formula & symmetry & system & method & result \\
\hline
ZnHgS₂(1 0 0) surface & #33 & thickness t = 10.2 Å & PBEsol & VBM depth below vacuum 5.77 eV \\
Rb3K5Pd4S4Se4 & P1 & - & r2SCAN & V/N 26.6 A^3/atom \\
Ga₃PtBa & #15 & substitutional lithium impurity at the gallium site (5-fold site), site fraction 1/18 & r2SCAN & unit-cell parameter a 6.479 Å; lattice constant b 10.66 Å; unit cell dimension c 6.302 Å; mean dopant–neighbour distance over the 5 closest atoms 2.799 Å; relative change in volume per atom 0.541 % \\
SnCoTi₄ & #124 & - & r2SCAN & formation enthalpy -0.16 eV atom⁻¹ \\